DFT results

step with initial state cyclo[C(CH)CCHCHCH]* and final state CHCCHCHCHC* on Pt (111); rev-vdW-DF2 (remark: not checked against measurements); ΔE of reaction with adsorbates at infinite separation: -0.51 eV
MoCl dissociation step (MoCl(a) → Mo(a) + Cl(a)) on Mo(110) with an existing iodine adlayer of 6.2 atoms/nm², slab cell with a surface area of 1.12 nm²; r²SCAN+rVV10//rev-vdW-DF2 (remark: the same calculation in rev-vdW-DF2 missed its lab check on clean surfaces' barriers; the barrier may be too high, as the path starts above the reactants' lowest state); intrinsic activation energy of the surface step, from the adsorbed reactant: 0.64 eV; reverse reaction barrier with respect to separately adsorbed products: 0.88 eV; difference in gas-referenced transition-state energy between the covered and clean surfaces (covered − clean): 1.22 eV